Calculated properties

1. wurtzite ZnO (P63mc), Ag on Zn's site next to N on O's site, charge +3, spin 1/2, about Cs symmetry, nucleus: Zn with 3 O at 1.89 to 1.93 Å, 2.82 Å from the atom with the most spin, mean of 2 alike: PBEsol on HSE06 geometries CQ(⁶⁷Zn) 53.7 MHz, spin-up minus spin-down electron count in the atom's Voronoi cell 0.013 electrons
2. wurtzite AlN (P6_3mc), Zn–vacancy complex (ZnAl–VAl), charge 0, spin 1, about Cs symmetry, nucleus: Zn with 4 N at 1.98 to 2.04 Å, part of the defect, 3.16 Å from the atom with the most spin: HSE06 (remark: the ground state is unsure; may be spin-contaminated) CQ(⁶⁷Zn) 11.7 MHz, EFG asymmetry parameter η 0.28, spin-up minus spin-down electron count in the atom's Voronoi cell -0.010 electrons, l = 0 projected spin population in the atom's PAW sphere 0.005 electrons, p-orbital spin population in the atom's PAW sphere 0.005 electrons, d-orbital spin population in the atom's PAW sphere -0.021 electrons